Computed values

When HfAuIn (space group F-43m, cubic) is calculated with DFT (r2SCAN), the ΔE_f is -0.52 eV/atom.

We ran DFT (r2SCAN) on CaGaAlSi (space group P3m1, trigonal) and found that its incompressibility is 58 GPa.

We ran DFT (r2SCAN) on Cs2NdScTe4 (space group Pmma, orthorhombic) (remark: 4f moments left out) and found that its net magnetization is 0.00 μB per atom.

We ran DFT (r2SCAN) on BaCuN (space group C2/c, monoclinic) and found that its calculated density is 5.76 g/cc, its E_compound − E_competing phases is -37 meV atom⁻¹ and its cohesive energy of the solid is 4.06 eV/atom.

When a (001)-oriented surface of Ca6Au5 (space group Immm, orthorhombic) is calculated with DFT (r2SCAN), the E_surf is 0.65 J m⁻².

We ran DFT (r2SCAN) on Sc6Ta2C7 (space group Fm-3m, cubic) (remark: the magnetic order is undecided) and found that its maximum local moment m_max is 0.03 μ_B, its saturation magnetisation μ_0M_s is 0.06 T and its Fermi-level spin polarization magnitude is 47 %.

We ran DFT (r2SCAN) on CuAl3PN5 (space group P-421m) and found that its ΔE_f is -1.11 eV/atom.

We ran DFT (r2SCAN) on beta-indium(II) selenide (space group P63/mmc, hexagonal) and found that its net magnetization is 0.00 μB per atom.

We ran r2SCAN+rVV10 on a (11-20)-oriented surface of NaZnSnPS (space group R3m, rhombohedral) and found that its E_surf is 0.73 J m⁻².

When a (011)-oriented surface of olivine-type calcium thiosilicate is calculated with DFT (r2SCAN), the E_surf is 0.63 J m⁻².

We ran derived from HSE06, and from the study of self-trapping (r2SCAN, with the carrier's self-interaction removed), with any spin-orbit correction on Bi2Si3O9 (space group P63/m, hexagonal) and found that its theoretical bandgap with any SOC correction, minus the depth of the electron polaron level is 3.09 eV.

We ran G0W0 from r2SCAN (with r2SCAN's spin-orbit coupling added) on Sr3MgCdSb2Te2 (space group R3m, rhombohedral) and found that its theoretical G0W0+SOC direct band gap is 1.57 eV and its theoretical E_g,dir − E_g (G0W0+SOC) is 0.00 eV.

We ran DFT (r2SCAN) on the (130) surface of K2MgSn (space group Cmcm) and found that its E_surf is 0.30 J m⁻².

We ran DFT (r2SCAN) on Ga4SnGeS2 (space group I-4, tetragonal) and found that its theoretical smallest direct gap is 0.69 eV.

We ran r2SCAN+rVV10 on the (10-2) surface of TlGaI4 (space group P21/c) and found that its E_surf is 0.19 J m⁻².

We ran r2SCANh on Sc3BO6 (space group Pnma) and found that its theoretical smallest direct gap is 5.99 eV, its calculated density is 3.72 g/cc and its E_compound − E_competing phases is 33 meV atom⁻¹.